DFT results

## •N=Si2 center near the Si₃N₄ interface with polar GaN surfaces, 3.3 Å into the amorphous Si3N4 from interface 2, the N face, (000-1), of GaN against Si3N4, total charge 0, reaction: N-H → bare N + H on a nearby anion
RPBE results
remark: one path at one site in one model; not checked against measurements
energy of the transition state relative to the neutral passivated site alone: 1.93 eV
energy of the final state relative to the neutral passivated site alone: 1.57 eV

## threefold-coordinated As with a dangling bond, bonded to one As, one Ga and one In, near the interface of Al₂O₃ on the As-terminated In₀.₅Ga₀.₅As(001) surface, 1.4 Å into the In0.5Ga0.5As from interface 2, the lower As-terminated (001) face of In0.5Ga0.5As against Al2O3, total charge 0, reaction: As-H → bare As + H in a nearby bond
HSE06 results
remark: one path at one site in one model; the bonds that change differ from those named; not checked against measurements
energy of the transition state relative to the neutral passivated site alone: 1.00 eV
energy of the final state relative to the neutral passivated site alone: -0.49 eV